DFT results

According to DFT (r2SCAN), an In atom (bonded to 5 O; 2.49 Å from the defect) at an O vacancy (charge +2; the missing O was bonded to 3 In; nearest metals In at 2.3 Å, In at 2.5 Å, In at 2.7 Å, Ga at 3.2 Å and Ga at 3.6 Å) in amorphous InGaZnO4 of low density (4.75 g/cm³) (remark: not checked against measurements; a learned potential made the glass; without the cell's charged background, about 0.2 eV higher per unit of positive charge; with the core hole its sign may differ) has an initial-state In 1s binding-energy shift (relative to its element's mean in the defect-free film) of 0.53 eV and an initial-state In 1s binding-energy shift (relative to the same atom without the defect) of 0.72 eV.